Computed values

| crystal | space group | system | method | remark | result |
|---|---|---|---|---|---|
| non-crystalline Hf₂Si₂O₅N₂ | - | reaction Hf-O + NH3 → Hf-NH2 + H-O of one molecule with one Hf-O bond, in the product for a single 1.96 Å bond picked because its product lies low, with 6 O on the attacked Hf and 2 Hf on the leaving O at 147° to the bond | r2SCAN+rVV10 | a learned potential made the glass; other bonds change too; the attacked bond doesn't fully break | r(Hf_attacked–O_leaving) 2.16 Å; distance of the molecule's nitrogen atom from the attacked hafnium atom 2.25 Å; separation of the migrating hydrogen from the molecule-derived nitrogen 4.07 Å; separation between the departing oxygen and the hydrogen being transferred 1.03 Å |
| clean Pt(111) | - | surface Pt atom (bonded to 9 Pt, and to C of the adsorbate; 0.2 Å above the adsorbate-free surface's top heavy atom; one of 2 alike) beside the adsorbed product of the step ZnEt* → Zn* + Et* (earlier: ZnEt2 dissociates at its bond to Et), at a coverage of 0.94/nm² | RPBE ΔSCF on r2SCAN+rVV10 geometries | its lab check passed, but had no case like this; the program warned about the relaxation's electronic state; the product may have lower forms | binding energy of the Pt 4f7/2 photoemission line (zero at the Fermi level, calibrated using one measured line) 71.44 eV; ΔEB(Pt 4f7/2) relative to the substrate line 0.38 eV |
| AlN(0001) with 0.75 ML F (relative to top-layer Al) | - | reaction Al* + F* + C2H6(g) → Al(C2H5)* + HF(g) at a top Al atom (originally bonded to 3 N and 3 F), in-plane supercell area: 1.33 nm2 | ωB97M-V//r2SCAN+rVV10 | not checked against measurements; the polar slab has an unscreened field | energy of reaction for ligand uptake 1.79 eV |
| the reaction SiH3I* → SiH2I* + H* on Si-terminated Mo5Si3(110) | - | - | r2SCAN+rVV10//rev-vdW-DF2 | the same calculation in rev-vdW-DF2 missed its lab check; it probably has a faster way to split; no saddle, as the path falls straight to the products | energy barrier of the proposed pathway from the adsorbed reactant 0.20 eV; Ea,app along the proposed path (gas-phase reactant as reference) -1.34 eV |
| 2H-MoS₂ | - | substitutional O on the S site paired with substitutional Ti on the Mo site (OS–TiMo), 2H polytype, at the measured lattice, charge -2, Cs symmetry, local vibrational mode: the 3rd highest of 3, mostly of atoms other than the defect's O, in a phonon gap | DFT-r2SCAN | its lab check passed, but had no case like this | vibrational frequency in the harmonic approximation 262 cm⁻¹ |
| the gas-phase protolysis HfI4 + CH3SH → Hf(CH3S)I3 + HI | - | - | ωB97X-D3(BJ) | - | d(Hf–S) of the new bond in the first product 2.36 Å; MBO(Hf–S) for the new bond in the first product 1.24; partial atomic charge (Hirshfeld) on Hf in product 1 0.41 e; H-I distance (new bond, second product) 1.61 Å; H-I Mayer BO (bond formed, product 2) 0.99 |
| 4H-SiC(000-1), with one H on each top C atom | - | etch step (*Si)3CH + CF3(g) → (*Si)3C• + CHF3(g) (CF3• taking H), 0.98 nm² cell | transition-state theory on rev-vdW-DF2//r2SCAN+rVV10 | r2SCAN+rVV10 missed its lab check on barriers; on the hexagonally stacked one of this polytype's two terraces; semilocal DFT tends to lower or remove radicals' barriers | log10 reaction rate (s⁻¹ per free site, from gas, 1 Torr, 250 °C) 4.5; log10 reaction rate (s⁻¹ per free site, from gas, 1 Torr, 600 °C) 3.9 |
| pristine monoclinic HfO₂(001) | - | N atom (in C2H6N; bonded to 2 C, and to Hf of the surface) of reacted SiH(NMe2)3 (split into C4H13N2Si (on Hf and O) and C2H6N (on Hf)), at a coverage of 0.95/nm² | PBEsol ΔSCF on r2SCAN+rVV10 geometries | its lab check passed, but had no case like this; the surface is metastable, as it has a lower form; other products may be lower | N 1s core-level binding energy (CLBE, from the surface's pre-adsorption vacuum level, aligned to one measured peak) 403.16 eV |
| amorphous In-Ga-Zn oxide (In:Ga:Zn = 3:1:1) | - | H atom (neighbours In at 1.74 Å (which has 4 O); nearest O at 2.46 and 2.78 Å; H at 2.26 Å) at an O vacancy holding two H (charge 0; as two H on metals; the missing O was bonded to 1 In and 2 Ga; nearest metals Ga at 2.0 Å, Ga at 2.2 Å, In at 2.7 Å, In at 3.4 Å and In at 3.6 Å) | DFT-r2SCAN | such values missed their lab check, which had only other elements; a learned potential made the glass | quadrupolar coupling C_Q(²H) 0.056 MHz; electric-field-gradient (EFG) asymmetry η 0.12 |
| W | Pm3̄n, No. 223 | Sn diffusion by exchange with a vacancy, replacing tungsten, with a tungsten-site vacancy as its partner | RPBE on r2SCAN geometries | the same calculation in r2SCAN missed its lab check on differences between solutes | activation energy of diffusion with equilibrium vacancies 5.85 eV; diffusion activation energy at constant vacancy concentration 2.38 eV |
| the aqueous cleavage of the Si-O bond of Si(OSiH3)(OH)2-OSiH3 (a cluster model of SiO2) by HF2⁻ | - | no further explicit waters, etchant at 1 mol/L, associative path | PBE0-D3(BJ)/SMD//B3LYP-D4 | this method missed its lab check; with so few waters the separated reactants lie too high, so the etchant seems too reactive | Gibbs free energy of association of the separated reactants into the reactant complex at 25 °C -6.7 kJ/mol; Gibbs free energy change at 25 °C from the separated reactants to transition state 1 (Si-F bond-forming step) 34.8 kJ/mol; G(adduct intermediate) − G(separated reactants) at 25 °C 21.9 kJ/mol; ΔG(TS2, Si–O cleavage + H transfer) vs. separated reactants at 25 °C 37.6 kJ/mol; relative Gibbs energy of the post-reaction complex (25 °C, separated reactants as zero) 2.1 kJ/mol |
| In-Ga-Zn oxide (amorphous, 1:1:2 metal atomic ratio) | - | Zn atom (bonded to 4 O; 3.60 Å from the defect) at interstitial H (charge +1; as a hydroxyl; nearest metals Zn at 2.4 Å, Zn at 2.6 Å, Ga at 2.6 Å, In at 2.8 Å and Ga at 2.8 Å) | DFT-r2SCAN | such values missed their lab check; a learned potential made the glass | ⁶⁷Zn quadrupolar coupling constant C_Q 22.8 MHz; electric-field-gradient (EFG) asymmetry η 0.77 |
| HfSiO₄ | I4₁/amd, No. 141 | substitutional F on the O site paired with substitutional N on the O site (FO–NO), lowest-energy configuration for each charge state | DFT-HSE06 | not checked against measurements | P_min (q = 0), lowest principal value of the elastic dipole tensor Pij (P > 0 for expansion) 1.5 eV; second-largest principal component of the elastic dipole tensor for charge state 0 (positive if the defect expands the lattice) 2.9 eV; maximum eigenvalue of the elastic dipole tensor Pij for q = 0 (positive = expansive) 9.6 eV |
| alpha-AlF₃ (011̄2), 6-fold coordinated site | - | reaction Al(acnac)2* + F* → Al vacancy + AlF(acnac)2(g) (acnac = 4-iminopent-2-en-2-olate) at a top Al atom (originally bonded to 6 F), in-plane supercell area: 1.92 nm2 | rev-vdW-DF2//r2SCAN+rVV10 | not checked against measurements; a state may be metastable | energy to desorb the etch product 4.78 eV |
| a-Y₂O₃/a-SiO₂ interface with a nearby oxygen vacancy | - | d = 5.6 Å from interface 1 into a-SiO₂, local coordination 2 × Si | DFT-HSE06 | one site in one model; a metastable level; includes a wider rearrangement of the stack; this method missed its lab check; includes rebonding | optical (vertical) transition level ε_opt(+1→0) with respect to the valence band maximum of amorphous Y₂O₃ 5.29 eV; relaxation energy after the vertical transition from charge +1 to 0 4.63 eV; ΔQ (+1/0) 13.8 amu^½ Å |
| non-crystalline Zn₂SiO₄ | - | reaction Si-O + H2 → Si-H + H-O of one molecule with one Si-O bond, lowest value found among bonds of this type | r2SCAN on r2SCAN+rVV10 geometries | the same calculation in r2SCAN+rVV10 missed its lab check on reaction energies; a learned potential made the glass; the search is unsure in glasses with a metal; reducing the cations instead may be far more favourable | overall reaction energy from the free gas molecule and guest-free glass to the product (negative if downhill) 0.34 eV |
| gallium zinc oxide (amorphous, 1 Ga per 1 Zn) | - | O atom (bonded to 1 Ga and 2 Zn; to 1 Ga and 3 Zn without the defect; 3.89 Å from the defect) at interstitial H (charge +1; as a hydroxyl; nearest metals Zn at 2.4 Å, Zn at 2.4 Å, Zn at 2.4 Å, Zn at 2.7 Å and Ga at 2.7 Å) | HSE06 on r2SCAN geometries | such values missed their lab check; a learned potential made the glass | electric quadrupole coupling constant C_Q of the O-17 nucleus -4.13 MHz |
| gaseous GaH2(OH2) | - | name: aquadihydridogallium | binary-encounter-Bethe (BEB) theory on G0W0 levels//ωB97X-D3(BJ) | not checked against measurements | energy of the electron-impact ionisation cross-section maximum 72 eV |
| bare RuAl(110) surface | - | ordered monolayer of the carboxylic acid C12H24O3 (R-COOH → RCOO* + ½ H2, R = 11-hydroxyundecyl), surface density 5.32 molecules per nm², 2 in each cell | rev-vdW-DF2 | this kind of calculation missed its lab check; r2SCAN+rVV10's magnetism here may be an artefact; such tilts were far too large | average tail tilt angle from the surface normal 22.5 degrees |
| otherwise H-passivated Si(001)-2×1 surface with non-rebonded SB steps | - | reaction BH2* + H* → BH* + H2(g) (elimination from an adsorbed fragment; the group's H leaves with the other site's H) at two neighbouring atoms of a step's edge (Si-BH2 and Si-H), 4.73 nm² simulation cell | r2SCAN+rVV10 | not checked against measurements | overall reaction energy to separated products, best site found 1.50 eV |
| reaction Ir(cod)(Cp)* → Ir(Cp)* + cod* on Ir(211) precovered with 1.6 (Cp) per nm² | - | 1.82 nm² cell, cod: 1,5-cyclooctadiene | optB88-vdW//rev-vdW-DF2 | the same calculation in rev-vdW-DF2 missed its lab check on clean surfaces' barriers; the barrier may be far too high, as the path may not begin at the reactant's lowest pose; the path may rise further; any barrier to entering the layer is left out; only an estimate, as no saddle converged | transition-state level on the energy profile, with the gas-phase reactant as zero -0.34 eV |
| MoI₄ + CH₃OH → MoH(CH₃O)I₄ (gas phase, oxidative addition) | - | - | PW6B95-D3(BJ)//ωB97X-D3(BJ) | the same calculation in ωB97M-V missed its lab check on transition metals' reaction enthalpies | enthalpy change from reactants to products at 298 K 74.2 kJ/mol |
| Re | P63/mmc | free-standing 0.77 nm diameter [10-10] nanowire, 15 atoms per repeat, 300 K, current along the wire | DFT-r2SCAN | not checked against measurements | conductance in the ballistic limit 3.36 G₀; area-normalized ballistic conductance 0.565 ×10¹⁵ S/m²; ballistic G/A as a fraction of the bulk value 0.507; conductivity ratio σ/σ_bulk assuming equal, constant relaxation times 0.242 |
| hydroxylated wurtzite ZnO(101̄0) with 3.0 on-top OH, 3.0 μ-OH and 3.0 H₂O per square nanometre | - | Cl atom (in AlCl2; bonded to Al; one of 2 alike) of the adsorbed product of the step O-H* + AlCl3 → O-AlCl2* + HCl, at a coverage of 0.75/nm² | HSE06 ΔSCF on r2SCAN+rVV10 geometries | its lab check passed, but had no case like this; the product may have lower forms | Cl 2p3/2 core-level binding energy (CLBE, from the surface's pre-adsorption vacuum level, aligned to one measured peak) 203.67 eV |
| reaction Sc(N(CH3)2)3* → Sc(CH3NCH2)(N(CH3)2)2* + H* on Al/Sc-terminated Al3Sc(111) precovered with 5.4 C2H5 per nm² | - | periodic surface cell of 2.03 square nanometres | RPBE//rev-vdW-DF2 | the barrier may be too high, as the path starts above the reactants' lowest state; the reactant is unbound in this method, so this means little | barrier height from the adsorbed reactant to the transition state 1.91 eV |
| indium zinc oxide (amorphous, 1 In per 1 Zn) | - | In atom (with a share of the trapped electrons; neighbours O at 2.08, 2.09 and 2.10 Å; nearest metal Zn at 2.60 Å; 1.22 Å from the defect) at an O vacancy (charge 0; the missing O was bonded to 1 In and 2 Zn; nearest metals In at 1.2 Å, Zn at 1.8 Å, Zn at 1.8 Å, In at 3.4 Å and Zn at 3.5 Å) | LAK ΔSCF on r2SCAN geometries | not checked against measurements; a learned potential made the glass | core-electron binding energy shift ΔCEBE of In 3d from the In mean in the defect-free film -0.28 eV |
| gallium zinc oxide (amorphous, 2 Ga per 1 Zn) | - | Ga atom (bonded to 5 O; 3.30 Å from the defect) at interstitial H (charge -1; as H on metal; nearest metals Zn at 1.7 Å, Ga at 1.7 Å, Ga at 3.2 Å, Ga at 3.3 Å and Ga at 3.4 Å) | DFT-r2SCAN | not checked against measurements; a learned potential made the glass; usually not the lowest form at this charge; includes a lasting rearrangement of the glass; without the cell's charged background, about 0.2 eV higher per unit of positive charge; with the core hole its sign may differ | ΔEB(Ga 1s, initial state) with respect to the pristine-film Ga average -0.09 eV; initial-state Ga 1s core-level shift (CLS) from the same atom's binding energy in the pristine structure -0.13 eV |
| m-ZrO₂ | - | substitutional Rh on the Zr site (RhZr) | DFT-r2SCAN | this charge state isn't settled | rhodium Bader net charge at a total defect charge of +4 1.98 e |
| polar orthorhombic (Pca21) HfO₂ with Be on 3.12% of the cation sites and compensating vacancies on 1.56% of the O sites | - | epitaxial constraint: polar phase (001), biaxial strain 0%, orientation of lowest energy for this phase, 1 SQS, Hf₃₁BeO₆₃ | r2SCAN+rVV10 | - | mean qB(Be) 1.76 e; mean qB(Hf) 2.73 e; mean qB(O) -1.37 e |
| extra carbon atom in an interstitial position near the Al₂O₃/SiC(0001) boundary (4H polytype) | - | 3.1 Å into a-Al₂O₃ from interface 1 (Si-face 4H-SiC(0001)/Al₂O₃), coordinated by 1 Al and 2 O in charge state +2, by 4 Al in charge state -4 | DFT-HSE06 | one site in one model; includes a wider rearrangement of the stack; its depth differs with its charge; this method missed its lab check | effective correlation energy U_eff at charge state -1 0.17 eV |
| hydroxylated α-cristobalite SiO₂(101) (single silanols, 4.9 OH/nm²) | - | O atom (in a molecule with no bond to the surface; bonded to C and Sb; accepting an H bond from O; one of 3 alike) of intact adsorbed Sb(OEt)3, at a coverage of 0.61/nm² | HSE06 ΔSCF on r2SCAN+rVV10 geometries | not checked against measurements; less sure, as electrons probably drifted into a level that the hole pulls down | core-level O 1s binding-energy shift (relative to O bonded to C and Sb in gaseous Sb(OEt)3) 0.12 eV |
| Mg substituting for one Si atom at a depth of 5.3 Å in Si-terminated ZrSi₂(021) | - | unit-cell axes c < a < b | rev-vdW-DF2 | - | height h of Mg above the top atoms of the bare surface -5.29 Å; Mg displacement from the ideal lattice site 0.05 Å; nearest Mg–Si separation 2.68 Å; nearest Mg–Zr separation 2.91 Å; Bader charge on Mg 1.38 e; Δr_max (host atoms) 0.17 Å |